formula, space group, system, theory, remark, ΔEf [eV/atom], lab value
ZrNiAuAl, P-3m1, -, r²SCAN, -, -0.65, -
Hf2Zr2C2SeS, P-6m2, superlattice with 1/1 periodicity, N12, -, -1.31, -
tetragonal YC2, I4/mmm, -, PET-OMat-S (machine-learned potential), -, -0.29, "formation enthalpy = -26 kcal/mol, or -0.376 eV/atom (298.15 K)"
TaNbWAl, P4/mmm, superlattice with 2/2 periodicity, PET-MAD-S 1.6 (machine-learned potential), -, -0.14, -
CsSbS2, R3m, -, RPA@r2SCAN, -, -0.80, -
CaIrPtSiGe, P2_1/m, superlattice with 2/2 periodicity, HSE, -, -0.95, -
Cr2HfZrTa2C6, Pmm2, superlattice with 1/1 periodicity, optPBE-vdW, doubtful: it includes the strain energy of another functional's geometry, -0.47, -
SrAg2Al, Cmcm, -, WC, doubtful: it includes the strain energy of another functional's geometry, -0.25, -
Sc3AsS2, Immm, -, BEEF-vdW, doubtful: it includes the strain energy of another functional's geometry, -1.73, -
Cu4Ge2Se3S3, Pmm2, 2 + 2 superlattice, GGA-PBEsol, -, -0.29, -
WPt2Pd2, C2/m, -, r²SCAN, -, -0.21, -
Ti2Ir2SiGe, Pmn21, -, HSE, -, -1.00, -
Ta6AlGa, C2/m, superlattice with 2/2 periodicity, PET-OMAD-S (machine-learned potential), -, -0.14, -
TiRh2Si, I4/mmm, -, PET-OMat-S (machine-learned potential), -, -0.88, -
CsRb2Au3As2, R-3m, -, r²SCAN, -, -0.61, -
Sc2Pt2Pd2ZnCd, P-4m2, superlattice with 2/2 periodicity, BEEF-vdW, -, -0.82, -